Calculated properties

triclinic La2HfTaO7F (P-1)
functional: HSE06
remark: without LO-TO splitting
maximum zone-center phonon frequency (no LO-TO splitting): 781 cm^-1

triclinic ordered Hf0.5Zr0.5O2 (P-1)
functional: r²SCAN
remark: without LO-TO splitting
maximum zone-center phonon frequency (no LO-TO splitting): 759 cm^-1

orthorhombic Tb2Hf2O7 (Ama2)
functional: HSE06
remark: without LO-TO splitting
maximum zone-center phonon frequency (no LO-TO splitting): 817 cm^-1

Tl2Si3O7 (P-421m)
functional: r²SCAN
remark: without LO-TO splitting
maximum zone-center phonon frequency (no LO-TO splitting): 1077 cm^-1